RPBE//rev-vdW-DF2 predicts that CH3OH adsorbed on Mo(110) precovered with 1.7 C6H6 per nm² (1.75 nm² cell) (remark: the same calculation in rev-vdW-DF2 missed its lab check on clean surfaces; the clean surface's cell may differ in width) has a shift in adsorption energy vs. the clean surface (positive if weaker) of 0.29 eV.

rev-vdW-DF2 predicts that Ru(cod)(CO)3 adsorbed on Ru(0001) precovered with 7.5 NH per nm² (1.59 nm² cell, cod: 1,5-cyclooctadiene) (remark: this method missed its lab check on clean surfaces; it may split as it lands; a ligand is bound by another atom than usual; the layer has a lower arrangement that the search missed) has a shift in adsorption energy vs. the clean surface (positive if weaker) of 0.94 eV.

r2SCAN+rVV10//rev-vdW-DF2 predicts that CH₃ adsorbed on the (211) face of iridium with an existing adlayer of 1.6 EtCp/nm² (slab area 1.82 × 10⁻¹⁴ cm² per cell) (remark: the same calculation in rev-vdW-DF2 missed its lab check on clean surfaces; the clean surface's cell may differ in width) has a shift in adsorption energy vs. the clean surface (positive if weaker) of 0.12 eV.

rev-vdW-DF2 gives RhCp(CO)2 adsorbed on Rh(111) precovered with 7.6 CO per nm² (1.57 nm² cell) (remark: this method missed its lab check on clean surfaces; it may split as it lands) a shift in adsorption energy vs. the clean surface (positive if weaker) of 0.37 eV.

RPBE//rev-vdW-DF2 gives Ni(acac)2 adsorbed on Ni/Si-terminated NiSi(111) precovered with 2.6 H per nm² (1.54 nm² cell, acac: acetylacetonate) (remark: the same calculation in rev-vdW-DF2 missed its lab check on clean surfaces; it binds differently on the clean surface) a shift in adsorption energy vs. the clean surface (positive if weaker) of 0.11 eV.